Calculations on Mn2CoNi9 (P4/mmm) with PBEsol+DMFT yield a maximum PM-phase persistent d-shell moment of 3.492 μ_B and a largest unscreened (instantaneous) d-shell local moment of 3.662 μ_B.